formula & space group & functional & remark & result \\
\hline
Sb2OSSe & C2/m & r2SCAN+D3(BJ) & - & mean nearest-neighbour (NN) distance of selenium for a coordination number of 3 2.759 Å \\
Ga₂Se₃S₂ & No. 8 & HSE06 & - & mean nearest-neighbour (NN) distance of selenium for a coordination number of 3 2.500 Å; mean nearest-neighbour (NN) distance of sulfur for a coordination number of 3 2.436 Å \\
Sc2Sb2SeS5 & Pm & HSE06+D3 & - & mean nearest-neighbour (NN) distance of selenium for a coordination number of 3 2.671 Å; mean nearest-neighbour (NN) distance of sulfur for a coordination number of 3 2.583 Å \\
Zr₂Ti₂Se₅S₃ & No. 8 & r2SCAN+D3(BJ) & - & mean nearest-neighbour (NN) distance of selenium for a coordination number of 3 2.610 Å; mean nearest-neighbour (NN) distance of sulfur for a coordination number of 3 2.511 Å \\
TaHf₂S₄TeSe & No. 8 & r2SCAN+D3(BJ) & - & mean nearest-neighbour (NN) distance of selenium for a coordination number of 3 2.687 Å; mean nearest-neighbour (NN) distance of tellurium for a coordination number of 3 2.843 Å \\
Sc₄SeS₃Te₂ & No. 8 & r2SCAN+rVV10 & - & mean nearest-neighbour (NN) distance of selenium for a coordination number of 3 2.801 Å; mean nearest-neighbour (NN) distance of sulfur for a coordination number of 3 2.584 Å \\
K₄Ag₂Au₂Se₃S & No. 44 & r2SCAN & - & mean nearest-neighbour (NN) distance of selenium for a coordination number of 3 2.596 Å \\
AgAlSiTeSe3 & P1 & HSE06 & - & mean nearest-neighbour (NN) distance of selenium for a coordination number of 3 2.466 Å \\
VSn₂TaTe₅Se₃ & No. 6 & r2SCAN+D3(BJ) & - & mean nearest-neighbour (NN) distance of selenium for a coordination number of 3 2.675 Å; mean nearest-neighbour (NN) distance of tellurium for a coordination number of 3 2.851 Å \\
Hf₃TaS₂Te₃Se₃ & No. 6 & r2SCAN+D3(BJ) & - & mean nearest-neighbour (NN) distance of selenium for a coordination number of 3 2.639 Å; mean nearest-neighbour (NN) distance of tellurium for a coordination number of 3 2.853 Å \\
Sc₂Sb₂Se₃S₃ & No. 6 & HSE06+D3 & - & mean nearest-neighbour (NN) distance of selenium for a coordination number of 3 2.690 Å; mean nearest-neighbour (NN) distance of sulfur for a coordination number of 3 2.597 Å \\
W4S6TeSe & Pm & r2SCAN+D3(BJ) & - & mean nearest-neighbour (NN) distance of selenium for a coordination number of 3 2.534 Å; mean nearest-neighbour (NN) distance of tellurium for a coordination number of 3 2.707 Å \\
AgSbSeS₂ & No. 8 & r2SCAN & - & mean nearest-neighbour (NN) distance of selenium for a coordination number of 3 2.616 Å; mean nearest-neighbour (NN) distance of sulfur for a coordination number of 3 2.589 Å \\
SnGe4STe2Se2 & Pm & PBEsol & - & mean nearest-neighbour (NN) distance of selenium for a coordination number of 3 2.646 Å; mean nearest-neighbour (NN) distance of tellurium for a coordination number of 3 2.841 Å \\
Sn₂TiS₄Se₂ & No. 12 & r2SCAN+D3(BJ) & - & mean nearest-neighbour (NN) distance of selenium for a coordination number of 3 2.610 Å \\
PbCd₃Se₄ & No. 8 & r2SCAN & - & mean nearest-neighbour (NN) distance of selenium for a coordination number of 3 2.689 Å \\
Bi₈SeS₅ & No. 12 & rev-vdW-DF2 & - & mean nearest-neighbour (NN) distance of selenium for a coordination number of 3 3.049 Å; mean nearest-neighbour (NN) distance of sulfur for a coordination number of 3 2.842 Å \\
Zr₄AsSe₂S₃ & No. 12 & r2SCAN & - & mean nearest-neighbour (NN) distance of selenium for a coordination number of 3 2.688 Å; mean nearest-neighbour (NN) distance of sulfur for a coordination number of 3 2.601 Å \\
TaPt2SeS4Te & Cm & r2SCAN+D3(BJ) & - & mean nearest-neighbour (NN) distance of selenium for a coordination number of 3 2.556 Å; mean nearest-neighbour (NN) distance of sulfur for a coordination number of 3 2.449 Å \\
Sn₂Ge₈S₂Te₇Se & No. 6 & PBEsol & - & mean nearest-neighbour (NN) distance of selenium for a coordination number of 3 2.683 Å; mean nearest-neighbour (NN) distance of tellurium for a coordination number of 3 2.827 Å \\
Bi₆SeS₅Te₃ & No. 8 & HSE06+D3 & - & mean nearest-neighbour (NN) distance of selenium for a coordination number of 3 2.861 Å; mean nearest-neighbour (NN) distance of sulfur for a coordination number of 3 2.875 Å \\
InCuHfSeS2 & P21/m & r2SCAN & - & mean nearest-neighbour (NN) distance of selenium for a coordination number of 3 2.733 Å; mean nearest-neighbour (NN) distance of sulfur for a coordination number of 3 2.408 Å \\
In₂Se₃S₂ & No. 8 & r2SCAN+D3(BJ) & - & mean nearest-neighbour (NN) distance of selenium for a coordination number of 3 2.595 Å; mean nearest-neighbour (NN) distance of sulfur for a coordination number of 3 2.568 Å \\
Sn₂TiTe₂Se₄ & No. 12 & rev-vdW-DF2 & - & mean nearest-neighbour (NN) distance of selenium for a coordination number of 3 2.724 Å; mean nearest-neighbour (NN) distance of tellurium for a coordination number of 3 2.921 Å \\
Zn5In2Te4Se4 & C2 & HSE06 & - & mean nearest-neighbour (NN) distance of selenium for a coordination number of 3 2.530 Å; mean nearest-neighbour (NN) distance of tellurium for a coordination number of 3 2.669 Å \\
MnPtSe₃S & No. 6 & r2SCAN+rVV10 & - & mean nearest-neighbour (NN) distance of selenium for a coordination number of 3 2.500 Å; mean nearest-neighbour (NN) distance of sulfur for a coordination number of 3 2.391 Å \\
MnPtSe₄ & No. 10 & r2SCAN+rVV10 & - & mean nearest-neighbour (NN) distance of selenium for a coordination number of 3 2.511 Å \\
TaMo₂Se₆ & No. 8 & r2SCAN+D3(BJ) & - & mean nearest-neighbour (NN) distance of selenium for a coordination number of 3 2.547 Å \\
AgNbSeS₂ & No. 36 & r2SCAN & doubtful: the result may have an error that comes from the set-up or the analysis & mean nearest-neighbour (NN) distance of selenium for a coordination number of 3 2.703 Å; mean nearest-neighbour (NN) distance of sulfur for a coordination number of 3 2.535 Å \\
W₆S₈Te₃Se & No. 8 & rev-vdW-DF2 & - & mean nearest-neighbour (NN) distance of selenium for a coordination number of 3 2.526 Å; mean nearest-neighbour (NN) distance of tellurium for a coordination number of 3 2.707 Å \\
Co₃NiSe₈ & No. 12 & r2SCAN+rVV10 & - & mean nearest-neighbour (NN) distance of selenium for a coordination number of 3 2.360 Å \\
vanadium diselenide (VSe₂) & No. 12 & r2SCAN+D3(BJ) & - & mean nearest-neighbour (NN) distance of selenium for a coordination number of 3 2.475 Å \\